{"compound": "cubic Bi2Mg6PN", "space_group": "Fm-3m, No. 225", "system": "(110) face, 2 Mg termination above Mg2Bi2PN", "method": "DFT-r2SCAN", "mean tensile surface stress (τ_11 + τ_22)/2 [N/m]": 0.4}
{"compound": "Heusler AlZrPd2", "system": "(111) face, a half layer of Al termination above Pd", "method": "DFT-r2SCAN", "mean tensile surface stress (τ_11 + τ_22)/2 [N/m]": 0.6}
{"compound": "Ag3SnSe2S2", "space_group": "C2", "system": "(001) surface, ending in half a plane of Ag over Se", "method": "r2SCAN+rVV10", "mean tensile surface stress (τ_11 + τ_22)/2 [N/m]": 0.2}
{"compound": "orthorhombic AlPd2", "space_group": "Pnma, No. 62", "system": "(001) face, Pd termination above Al", "method": "DFT-r2SCAN", "mean tensile surface stress (τ_11 + τ_22)/2 [N/m]": 1.8}
{"compound": "B2 ZnTb", "system": "(110) face, ZnTb termination above ZnTb", "method": "DFT-r2SCAN", "mean tensile surface stress (τ_11 + τ_22)/2 [N/m]": 1.1}
{"compound": "cubic TiRu2Ge", "space_group": "Fm-3m, No. 225", "system": "(111) face, a half layer of Ti termination above Ru", "method": "DFT-r2SCAN", "mean tensile surface stress (τ_11 + τ_22)/2 [N/m]": 1.8}
{"compound": "orthorhombic Zr2Se", "space_group": "Pnnm, No. 58", "system": "(010) face, Se (out of ZrSe) termination above Zr, Zr (out of ZrSe), Se, Zr, Zr2Se, Zr, Zr, Zr2Se, Zr, Se, ZrSe, Zr, Zr, ZrSe and Se", "method": "DFT-r2SCAN", "mean tensile surface stress (τ_11 + τ_22)/2 [N/m]": 0.7}
{"compound": "cubic Tl3Gd", "space_group": "Pm-3m, No. 221", "system": "(111) face, Tl3Gd termination above Tl3Gd", "method": "DFT-r2SCAN", "mean tensile surface stress (τ_11 + τ_22)/2 [N/m]": 1.5}
{"compound": "monoclinic Pt3Ba2O8", "space_group": "C2/m, No. 12", "system": "(110) face, O termination above O and Ba", "method": "DFT-r2SCAN", "mean tensile surface stress (τ_11 + τ_22)/2 [N/m]": 1.5}
{"compound": "tetragonal VNb2O6", "space_group": "P42/mnm, No. 136", "system": "(110) face, 3 O termination above Nb4V2O6", "method": "DFT-r2SCAN", "mean tensile surface stress (τ_11 + τ_22)/2 [N/m]": 1.1}
{"compound": "hexagonal Tb5Si3B", "space_group": "P63/mcm, No. 193", "system": "(0001) face, a half layer of Tb2B termination above Tb3Si3", "method": "DFT-r2SCAN", "mean tensile surface stress (τ_11 + τ_22)/2 [N/m]": -0.3}
{"compound": "orthorhombic cobalt diantimonide", "system": "(010) face, Sb termination above Co", "method": "DFT-r2SCAN", "mean tensile surface stress (τ_11 + τ_22)/2 [N/m]": 0.3}
{"compound": "rhombohedral Sc2GeS", "space_group": "R-3m, No. 166", "system": "(10-11) face, a half layer of Ge termination above Sc", "method": "DFT-r2SCAN", "mean tensile surface stress (τ_11 + τ_22)/2 [N/m]": -0.7}
{"compound": "hexagonal SnYb2", "space_group": "P63/mmc, No. 194", "system": "(10-10) face, YbSn termination above 2 Yb", "method": "DFT-r2SCAN", "mean tensile surface stress (τ_11 + τ_22)/2 [N/m]": 1.3}
{"compound": "C15 GdFe2", "space_group": "Fd-3m", "system": "(100) surface, ending in half a plane of Fe over Gd", "method": "DFT-r2SCAN", "mean tensile surface stress (τ_11 + τ_22)/2 [N/m]": 1.4}
{"compound": "orthorhombic Sc3Se2S", "space_group": "Immm, No. 71", "system": "(001) face, Se termination above Sc", "method": "DFT-r2SCAN", "mean tensile surface stress (τ_11 + τ_22)/2 [N/m]": 1.3}